DFT results

SiSn in R3m / PBE+rVV10L / near-Fermi-level density of states (DOS, window half-width ≈ 0.2 eV): 0.135 states/eV per atom
B2 CoAl in Pm-3m, no. 221 / r2SCAN / near-Fermi-level density of states (DOS, window half-width ≈ 0.2 eV): 0.346 states/eV per atom / average vF: 2.980 10⁵ m/s / m.p.: 2387 K [experiment: melting point 1918 K]
B2 AuLu in Pm-3m, no. 221 / PBE / near-Fermi-level density of states (DOS, window half-width ≈ 0.2 eV): 0.488 states/eV per atom / average vF: 7.238 10⁵ m/s
ZrWSi4 in F222 / PBE / near-Fermi-level density of states (DOS, window half-width ≈ 0.2 eV): 0.299 states/eV per atom